Computed values

- InGaZnO4 (amorphous, low density, 4.75 g/cm³), O atom (bonded to 1 In, 1 Ga and 1 Zn; 2.95 Å from the defect) at interstitial H (charge -1; as H on metal; nearest metals In at 1.8 Å, Ga at 2.7 Å, Zn at 2.8 Å, Ga at 3.1 Å and In at 3.3 Å): r2SCAN (remark: such values missed their lab check; a learned potential made the glass; usually not the lowest form at this charge) quadrupole coupling C_Q of ¹⁷O 5.79 MHz, field-gradient asymmetry η 0.48